Simulation summary

PET-OMAD-S (machine-learned potential) predicts that ZrTaHf$_{2}$N$_{4}$ in R$\bar{3}$m has a compression modulus of 258 GPa.
DFT-PBEsol gives ordered In$_{0.8}$Al$_{0.2}$Sb in Imm2 a compression modulus of 43 GPa.
PET-OMAD-S (machine-learned potential) predicts that In2CS in P3m1 has a compression modulus of 69 GPa.
MACE-MPA-0 (machine-learned potential) predicts that Pd3Co3Si2Ge in Pm has a compression modulus of 181 GPa.